DFT results

## Al1 I1 Se1 in C2/m, no. 12, point defect $\mathrm{Cl_{I}}$, 1 in 12
r2SCAN+D3(BJ) results
unit-cell edge length a: 14.95 Å
lattice parameter b: 3.897 Å
unit-cell parameter c: 7.132 Å
mean separation between the doped site and its nearest neighbour (NN): 2.097 Å
ΔV/V (per-atom volumes): -0.925 %

## Hf2 S8 Ta1 Zr1 in Cm, no. 8
r2SCAN+D3(BJ) results
unit-cell edge length a: 24.27 Å
lattice parameter b: 3.562 Å
unit-cell parameter c: 6.190 Å

## fergusonite LuNbO$_{4}$, point defect $\mathrm{Re_{Lu}}$, 1 in 4
DFT-HSE06 results
unit-cell edge length a: 6.918 Å
lattice parameter b: 10.92 Å
unit-cell parameter c: 4.960 Å
⟨d$_{NN}$⟩ (dopant site, 8-fold coordination): 2.337 Å
ΔV/V (per-atom volumes): -1.327 %

## NiPo in P63/mmc, Au substituting for Ni, 1 in 16
DFT-r2SCAN results
unit-cell edge length a: 4.205 Å
unit-cell parameter c: 5.386 Å
⟨d$_{NN}$⟩ (dopant site, 8-fold coordination): 2.864 Å
ΔV/V (per-atom volumes): 2.130 %

## Mg4 Nb1 Rh5 in P4/mmm, no. 123
DFT-r2SCAN results
unit-cell edge length a: 3.142 Å
unit-cell parameter c: 15.35 Å

## Ga1 In1 Mn2 O6 in R3, no. 146, point defect $\mathrm{Ge_{Ga}}$, 1 in 4
DFT-r2SCAN results
unit-cell edge length a: 5.133 Å
unit-cell parameter c: 14.05 Å
⟨d$_{NN}$⟩ (dopant site, 6-fold coordination): 1.924 Å
ΔV/V (per-atom volumes): 0.487 %

## Mg2Zn5S6Se in R3m
DFT-r2SCAN results
unit-cell edge length a: 3.891 Å
unit-cell parameter c: 66.97 Å

## Hf1 N1 Zr2 in Immm, no. 71
DFT-r2SCAN results
unit-cell edge length a: 3.351 Å
lattice parameter b: 4.384 Å
unit-cell parameter c: 9.868 Å
D$_{calc}$: 8.589 g/cm^3
⟨d$_{NN}$⟩: 2.231 Å
minimum interatomic distance: 2.192 Å

## InNH5OF4 in P-1
DFT-HSE06 results
unit-cell edge length a: 5.817 Å
lattice parameter b: 6.286 Å
unit-cell parameter c: 6.810 Å

## 21R-SiC, point defect $\mathrm{W_{Si}}$ (site 3 of 7), 14.3% W
DFT-r2SCAN results
unit-cell edge length a: 3.086 Å
unit-cell parameter c: 54.49 Å
⟨d$_{NN}$⟩ (dopant site, 4-fold coordination): 2.044 Å
ΔV/V (per-atom volumes): 3.544 %

## Ir5Rh2Co7 in P3m1, Pt substituting for Co (site 6 of 7), 14.3% Pt
DFT-r2SCAN results
unit-cell edge length a: 2.677 Å
unit-cell parameter c: 29.58 Å
⟨d$_{NN}$⟩ (dopant site, 12-fold coordination): 2.704 Å
ΔV/V (per-atom volumes): 2.521 %

## Au1 Ga1 Sc1 in P-62m, no. 189
DFT-r2SCAN results
unit-cell edge length a: 7.315 Å
unit-cell parameter c: 3.534 Å